r2SCAN+U predicts that FeMg₂O₄ (C2/c) has a maximum magnetic moment on an individual atom of 3.32 Bohr magnetons, a magnetic polarization J of 0.00 T and an energy advantage of parallel spin alignment over the best alternative arrangement of -16 meV per magnetic atom.